Calculated properties

| Crystal | Symmetry | System | Theory | Result |
|---|---|---|---|---|
| α-quartz SiO2 | P3221 | interstitial F next to interstitial H, charge 0, C1 symmetry, local vibrational mode: the highest of 3, mainly a stretch of O-H | HSE06 at r²SCAN's lattice | harmonic frequency calculated in the 72-atom host supercell with one k-point 3691 cm^-1 |
| Si | - | hydrogen at an interstitial site next to hydrogen at an interstitial site, charge 0, nearly D2d symmetry, local vibrational mode: the 4th highest of 4, mainly a rattling of the whole H2 molecule | r2SCAN | harmonic wavenumber 662 cm^-1 |